According to r2SCAN, YZrZn (Cmcm) has a mean atoms-in-molecules (AIM) basin volume for Y of 17.4 Å³, a mean atoms-in-molecules (AIM) basin volume for Zr of 25.5 Å³ and a mean atoms-in-molecules (AIM) basin volume for Zn of 25.2 Å³. At the r2SCAN level, triclinic GaPO<sub>3</sub>S (No. 1) shows a mean atoms-in-molecules (AIM) basin volume for Ga of 10.1 Å³, a mean atoms-in-molecules (AIM) basin volume for P of 4.2 Å³, a mean atoms-in-molecules (AIM) basin volume for O of 17.6 Å³ and a mean atoms-in-molecules (AIM) basin volume for S of 32.5 Å³. According to r2SCAN, Mg2Ni3Ge2 (R3m) has a mean atoms-in-molecules (AIM) basin volume for Mg of 5.3 Å³, a mean atoms-in-molecules (AIM) basin volume for Ni of 15.3 Å³ and a mean atoms-in-molecules (AIM) basin volume for Ge of 20.2 Å³. At the r²SCAN+rVV10 level, orthorhombic Ba<sub>6</sub>Sb<sub>2</sub>N (No. 64) shows a mean atoms-in-molecules (AIM) basin volume for Ba of 35.8 Å³, a mean atoms-in-molecules (AIM) basin volume for Sb of 57.9 Å³ and a mean atoms-in-molecules (AIM) basin volume for N of 19.8 Å³. At the r2SCAN level, trigonal Ba<sub>3</sub>YPt<sub>2</sub>O<sub>9</sub> (No. 164) shows a mean atoms-in-molecules (AIM) basin volume for Ba of 21.9 Å³, a mean atoms-in-molecules (AIM) basin volume for Y of 11.6 Å³, a mean atoms-in-molecules (AIM) basin volume for Pt of 11.7 Å³ and a mean atoms-in-molecules (AIM) basin volume for O of 12.4 Å³. According to r²SCAN+rVV10, N2O4 (P21/c) has a mean atoms-in-molecules (AIM) basin volume for N of 6.3 Å³ and a mean atoms-in-molecules (AIM) basin volume for O of 15.1 Å³. At the r2SCAN level, TmNiGa4 (Cmcm) shows a mean atoms-in-molecules (AIM) basin volume for Tm of 15.6 Å³, a mean atoms-in-molecules (AIM) basin volume for Ni of 14.4 Å³ and a mean atoms-in-molecules (AIM) basin volume for Ga of 17.1 Å³. At the r²SCAN+U+rVV10 level, tetragonal CsRb<sub>2</sub>CoCl<sub>5</sub> (No. 140) shows a mean atoms-in-molecules (AIM) basin volume for Cs of 37.3 Å³, a mean atoms-in-molecules (AIM) basin volume for Rb of 26.9 Å³, a mean atoms-in-molecules (AIM) basin volume for Co of 12.8 Å³ and a mean atoms-in-molecules (AIM) basin volume for Cl of 33.9 Å³.